At the ωB97X-D3(BJ) level, the TiI4···N2H4 precursor complex on the gas-phase protolysis pathway to Ti(NH2NH)I3 + HI (singlet) shows a Ti-I distance (bond that the reaction breaks) of 2.67 Å, a Ti-I Mayer bond order (bond that the reaction breaks) of 1.00, a H-N distance (bond that the reaction breaks) of 1.01 Å, a H-N Mayer bond order (bond that the reaction breaks) of 0.93, a Ti-N distance (bond that the reaction forms) of 2.18 Å and a Ti-N Mayer bond order (bond that the reaction forms) of 0.89.

At the ωB97X-D3(BJ) level, gaseous TiI4 (name: titanium tetraiodide) shows a Ti-I distance (center to ligand) of 2.489 Å, a smallest I-Ti-I angle of 109 degrees and a largest I-Ti-I angle of 110 degrees.

According to ωB97X-D3(BJ), the gas-phase reaction TiI4 + CH3OH → Ti(CH3O)I3 + HI has a Ti-I distance (reacting bond in the first reactant) of 2.49 Å, a Ti-I Mayer bond order (reacting bond in the first reactant) of 1.33, a Hirshfeld charge on the Ti in the first reactant of 0.17 e, a H-O distance (reacting bond in the second reactant) of 0.96 Å and a H-O Mayer bond order (reacting bond in the second reactant) of 0.98.